DFT results

Within PBEsol on HSE06 geometries, a Ni substitutional on Ti in anatase TiO₂ (charge -2, spin 1, about D2d symmetry, nucleus: Ti with 6 O at 1.86 to 2.03 Å, 2.99 Å from the atom with the most spin, mean of 4 alike) (remark: not checked against measurements) is found to have a CQ(⁴⁷Ti) of -8.50 MHz. The complex formed by a Ti substitutional on Si and a N interstitial defect in 4H-SiC (4H polytype, charge 0, spin 1/2, on the quasi-cubic site of Si, about Cs symmetry, nucleus: Ti with 1 N at 1.92 Å and 4 C at 2.01 to 2.06 Å, part of the defect, 1.92 Å from the atom with the most spin) was studied in DD-PBE0 on HSE06 geometries (remark: not checked against measurements), where its CQ(⁴⁷Ti) equals -49.5 MHz. The complex formed by a Sr substitutional on Hf and a Ti substitutional on Hf in monoclinic HfO₂ (charge -1, spin 1/2, about C1 symmetry, nucleus: Ti with 6 O at 1.84 to 2.17 Å, part of the defect, 2.85 Å from the atom with the most spin) was studied in HSE06 (remark: not checked against measurements; this charge is never the stable one), where its CQ(⁴⁷Ti) equals -22.4 MHz and its EFG asymmetry parameter η equals 0.29. A Ru substitutional on Ti in tetragonal SrTiO₃ (I4/mcm, #140) (charge 0, spin 1, about C1 symmetry, nucleus: Ti with 6 O at 1.87 to 2.04 Å, 3.92 Å from the atom with the most spin) was studied in PBEsol on HSE06 geometries (remark: not checked against measurements; some of the distortion may be the host's own), where its CQ(⁴⁷Ti) equals 12.6 MHz. Within PBEsol on HSE06 geometries, a Ti substitutional on Hf in zircon-type HfSiO₄ (charge +1, spin 1/2, about C1 symmetry, nucleus: Ti with 7 O at 1.93 to 2.23 Å, part of the defect, 2.82 Å from the atom with the most spin) (remark: not checked against measurements) is found to have a CQ(⁴⁷Ti) of 30.3 MHz. The complex formed by a F substitutional on O and a Ti substitutional on Hf in ordered Hf₀.₅Zr₀.₅O₂ (Pc, #7) (polar orthorhombic phase, Hf and Zr in alternate (001) planes, charge 0, spin 1/2, on the O site with 2 Hf and 1 Zr at a mean 2.11 Å, about C1 symmetry, nucleus: Ti with 6 O at 2.02 to 2.43 Å and 1 F at 2.15 Å, part of the defect and with the most spin) was studied in DD-PBE0 on HSE06 geometries (remark: not checked against measurements), where its CQ(⁴⁷Ti) equals 48.6 MHz. The complex formed by a C substitutional on Si and a Ti substitutional on Si in β-Si₃N₄ (P6₃/m, #176) (charge -3, spin 1/2, about C1 symmetry, nucleus: Ti with 4 N at 1.91 to 2.07 Å, part of the defect and with the most spin) was studied in DD-PBE0 on HSE06 geometries (remark: not checked against measurements; the sign means little, as η is near 1), where its CQ(⁴⁷Ti) equals 30.6 MHz. Within PBEsol on HSE06 geometries, the complex formed by a Ti substitutional on Zr and a missing O atom in m-ZrO₂ (charge -1, spin 1/2, on the O site with 3 Zr at a mean 2.09 Å, about C1 symmetry, nucleus: Ti with 6 O at 2.04 to 2.40 Å, part of the defect and with the most spin) (remark: not checked against measurements) is found to have a CQ(⁴⁷Ti) of -23.0 MHz.